C14H8CuN6O2 (P-1)
functional: r2SCAN+rVV10
B/G ratio: 2.37
longitudinal wave speed cL: 3.62 km/s
transverse sound velocity: 1.88 km/s
average speed of sound: 2.10 km/s
ΘD: 290 K
κ_min: 0.88 W/m-K

MgPdZn3 (P2_1/m)
functional: r2SCAN meta-GGA
remark: metallic, and in good metals electrons carry most of the heat
B/G ratio: 2.37
longitudinal wave speed cL: 4.39 km/s
transverse sound velocity: 2.28 km/s
average speed of sound: 2.55 km/s
ΘD: 304 K
κ_min: 0.79 W/m-K